First-principles data

crystal, case, functional, remark, ground-state IAO charge of Hf [e]
amorphous SiO2 with an amorphous HfO2 overlayer (model #2), Hf atom (bonded to 6 O at 2.01 to 2.30 Å; 6.1 Å into the amorphous HfO2 from the interface) in a stack, HSE06, one small model of the interface, 1.57